With B3LYP-D4/C-PCM with no outer waters, we obtain for [Ta(C₂H₆O₇P₂)(OH)₃(H₂O)] dissolved in water (octahedral, singlet, ligand bound by 2 phosphoryl O, protonated at alcohol O and phosphoryl O ×2; ligand, in any protonation state: 1-hydroxyethane-1,1-diphosphonate) a shortest bond length from Ta to the ligand's phosphoryl O of 2.051 Å, a longest bond length from Ta to the ligand's phosphoryl O of 2.056 Å, a minimum Ta–OH bond distance of 1.886 angstrom, a longest Ta–O(hydroxide) bond length of 1.916 angstrom and a Ta–OH2 bond length of 2.242 angstrom.